Computed values

| Formula | Space group | Case | Functional | Wavenumber of the lowest-lying optical phonon at the Brillouin zone centre (negative if imaginary) [cm-1] |
|---|---|---|---|---|
| perovskite BaSnO$_3$ | - | uniaxial strain ε = +1% along [111] | rigid-ion Morse (force field) | 135.4 |
| Hg$_2$MgTe$_3$ | Imm2 | - | PET-OMat-S (machine-learned potential) | 23.53 |
| Sr$_3$In | Fm$\bar{3}$m | - | PBE | 52.55 |
| argutite (GeO$_2$) | - | - | PBE | 151.0 |
| LiInO2 | R-3m | - | PBEsol | 114.1 |
| MnCoPd$_3$Ni$_3$ | P$\bar{4}$m2 | - | SevenNet-l3i5 (machine-learned potential) | 93.03 |
| CdCl$_2$ | R$\bar{3}$m | ε = +1.5% along [1$\bar{1}$00], all other strain components zero | PBE+D3(BJ) | 124.0 |
| AlN | - | two-dimensional crystal, +1.6% equibiaxial in-plane strain | PET-OMat-S (machine-learned potential) | 392.9 |